[r²SCAN+U] monoclinic Ba₂AcNpO₆ (space group P2₁/c): nearest-neighbour Np–O distance = 2.14 Å, nearest-neighbour Ac–O distance = 2.49 Å, nearest-neighbour Ba–O distance = 2.65 Å
[r²SCAN+rVV10] monoclinic RbHBrCl (space group Cm): nearest-neighbour H–Cl distance = 1.40 Å, nearest-neighbour H–Br distance = 1.94 Å, nearest-neighbour Rb–Cl distance = 3.31 Å
[r²SCAN] monoclinic NaLi₂Sb₃S₆ (space group C2/m): nearest-neighbour Li–S distance = 2.51 Å, nearest-neighbour Sb–S distance = 2.52 Å, nearest-neighbour Na–S distance = 2.86 Å
[r²SCAN+U] monoclinic KCuFe(PO₄)₂ (space group P2₁/c): nearest-neighbour P–O distance = 1.51 Å, nearest-neighbour Cu–O distance = 1.92 Å, nearest-neighbour Fe–O distance = 1.95 Å, nearest-neighbour K–O distance = 2.77 Å
[r²SCAN] ZrTi3In3 (space group P63/m): nearest-neighbour Ti–In distance = 2.81 Å, nearest-neighbour Zr–In distance = 3.02 Å
[r²SCAN] monoclinic NiInS₂ (space group Cc): nearest-neighbour Ni–S distance = 2.25 Å, nearest-neighbour In–S distance = 2.51 Å
[r²SCAN+U] triclinic Li₂FeTeO₆ (space group P1): nearest-neighbour Fe–O distance = 1.85 Å, nearest-neighbour Te–O distance = 1.87 Å, nearest-neighbour Li–O distance = 1.94 Å
[r²SCAN] tetragonal EuZn₂Ge₂ (space group I4/mmm): smallest germanium–germanium separation d_min = 2.51 Å, nearest-neighbour Zn–Ge distance = 2.56 Å, nearest-neighbour Eu–Ge distance = 3.29 Å
[r²SCAN] PbGd2F8 (space group C2/m): nearest-neighbour Gd–F distance = 2.28 Å, nearest-neighbour Pb–F distance = 2.57 Å
[r²SCAN] Remeika phase Pr₃Rh₄Sn₁₃: nearest-neighbour Rh–Sn distance = 2.68 Å, smallest tin–tin separation d_min = 3.00 Å, nearest-neighbour Pr–Sn distance = 3.43 Å
[r²SCAN] Y2Pt6P (space group R-3m): nearest-neighbour Pt–P distance = 2.36 Å, nearest-neighbour Y–Pt distance = 2.92 Å
[r²SCAN+rVV10] La3YBi3 (space group P213): nearest-neighbour Y–Bi distance = 3.20 Å, nearest-neighbour La–Bi distance = 3.25 Å
[r²SCAN+rVV10] monoclinic Fr₃Al₂As₃ (space group P2₁/m): nearest-neighbour Al–As distance = 2.45 Å, nearest-neighbour Fr–As distance = 3.59 Å
[r²SCAN] orthorhombic PbB₂S₄ (space group Cccm): nearest-neighbour B–S distance = 1.92 Å, nearest-neighbour Pb–S distance = 3.07 Å
[r²SCAN] monoclinic CaGe(PO₄)₂ (space group C2/m): nearest-neighbour P–O distance = 1.50 Å, nearest-neighbour Ge–O distance = 1.82 Å, nearest-neighbour Ca–O distance = 2.38 Å
[r²SCAN] hexagonal Zr₆IrBi₂ (space group P-62m): nearest-neighbour Zr–Ir distance = 2.69 Å, nearest-neighbour Zr–Bi distance = 3.06 Å
[r²SCAN] NiRuRh6 (space group P4/mmm): nearest-neighbour Ni–Rh distance = 2.66 Å, smallest rhodium–rhodium separation d_min = 2.66 Å, nearest-neighbour Ru–Rh distance = 2.66 Å
[r²SCAN] hexagonal Sc₄GaC₂Bi (space group P-6m2): nearest-neighbour Sc–C distance = 2.26 Å, nearest-neighbour Sc–Ga distance = 3.00 Å, nearest-neighbour Sc–Bi distance = 3.21 Å
[r²SCAN] Y4Co3 (space group P-3): smallest cobalt–cobalt separation d_min = 2.25 Å, nearest-neighbour Y–Co distance = 2.82 Å
[r²SCAN] orthorhombic BaMg₄Cu (space group Pmma): nearest-neighbour Mg–Cu distance = 2.65 Å, nearest-neighbour Ba–Cu distance = 3.40 Å
[r²SCAN] tetragonal ScIr₄CuGa₂ (space group P4/mmm): nearest-neighbour Ir–Cu distance = 2.59 Å, nearest-neighbour Ir–Ga distance = 2.59 Å, nearest-neighbour Sc–Ir distance = 2.68 Å
[r²SCAN] tetragonal YGa₆Al (space group P4/mmm): nearest-neighbour Ga–Al distance = 2.80 Å, smallest gallium–gallium separation d_min = 2.81 Å, nearest-neighbour Y–Ga distance = 3.05 Å
[r²SCAN] orthorhombic ScGa₅ (space group Cmmm): smallest gallium–gallium separation d_min = 2.83 Å, nearest-neighbour Sc–Ga distance = 2.83 Å
[r²SCAN] tetragonal Y₂NiGa₁₂ (space group P4/nbm): smallest gallium–gallium separation d_min = 2.40 Å, nearest-neighbour Ni–Ga distance = 2.46 Å, nearest-neighbour Y–Ga distance = 3.10 Å
[r²SCAN] orthorhombic Ba₃Zn₉Ga₂ (space group Immm): nearest-neighbour Zn–Ga distance = 2.58 Å, smallest zinc–zinc separation d_min = 2.59 Å, nearest-neighbour Ba–Zn distance = 3.42 Å
[r²SCAN] tetragonal Cu₅Zn₂Ge (space group I4/mmm): nearest-neighbour Cu–Zn distance = 2.54 Å, smallest copper–copper separation d_min = 2.56 Å, nearest-neighbour Cu–Ge distance = 2.56 Å
[r²SCAN] tetragonal Sc₁₄HfIn (space group P4/mmm): nearest-neighbour Sc–Hf distance = 3.19 Å, smallest scandium–scandium separation d_min = 3.19 Å, nearest-neighbour Sc–In distance = 3.25 Å
[r²SCAN] rhombohedral CsRhF₆ (space group R-3): nearest-neighbour Rh–F distance = 1.87 Å, nearest-neighbour Cs–F distance = 3.10 Å
[r²SCAN+U] monoclinic Y₂NiFeO₆ (space group P2₁/c): nearest-neighbour Fe–O distance = 1.95 Å, nearest-neighbour Ni–O distance = 1.98 Å, nearest-neighbour Y–O distance = 2.24 Å
[r²SCAN+rVV10] orthorhombic TaNbSe₃ (space group Ama2): nearest-neighbour Ta–Se distance = 2.54 Å, nearest-neighbour Nb–Se distance = 2.56 Å
[r²SCAN+rVV10] rhombohedral La₂RuSi (space group R3m): nearest-neighbour Ru–Si distance = 2.43 Å, nearest-neighbour La–Ru distance = 3.06 Å, nearest-neighbour La–Si distance = 3.08 Å
[r²SCAN] tetragonal Ca₂Ni₄GaGe₃ (space group P-4m2): nearest-neighbour Ni–Ge distance = 2.37 Å, nearest-neighbour Ni–Ga distance = 2.40 Å, nearest-neighbour Ca–Ni distance = 3.11 Å